When Mo₃V in Immm is calculated with hybrid DFT (HSE06), the density of states N(E) averaged over approximately E_F ± 0.4 eV is 0.421 states/eV per atom.